bare TiN(100), reaction [C4H9S]* + SiH2I2 → I* + [C4H9S]SiH2I at a full inhibitor layer of butanethiol (bound by BuSH → C4H9S* + ½ H2; 5.6 per nm²), 1.78 nm² cell by r²SCAN+rVV10 (remark: not checked against measurements; other bonds change too; the reference layer relaxed to a lower form) → reaction energy to the adsorbed products, relative to the separated reactants 0.10 eV, overall energy change of reaction from isolated reactants to isolated products 0.61 eV
Mo(NH)Br4_ads + H_ads → Mo(NH)Br3_ads + HBr_ads on Mo2N(001) (β phase, Mo/N-terminated) by RPBE//rev-vdW-DF2 (remark: this method puts whole depositions too far uphill; the program warned about an electronic state) → reaction energy relative to isolated adsorbed species, without coadsorbate interactions 1.29 eV
Cu(100), with half a layer of Cl in fourfold hollows (c(2×2)), reaction Cl* + BuSH → SBu* + HCl (BuSH = butanethiol), in-plane cell area 1.01 nm² by rev-vdW-DF2//r²SCAN+rVV10 (remark: not checked against measurements) → reaction energy to the adsorbed products, relative to the separated reactants -0.08 eV, overall energy change of reaction from isolated reactants to isolated products 0.20 eV, energy of the separated products relative to the separated reactants, with surface annealing 0.09 eV, gaseous product desorption energy 0.27 eV
RuCl2(CO)3* dissociation to RuCl2(CO)2* + CO* over the Ru/Si-terminated CsCl-type RuSi(110) slab by RPBE//rev-vdW-DF2 (remark: this method puts whole depositions too far uphill) → reaction energy relative to isolated adsorbed species, without coadsorbate interactions -0.83 eV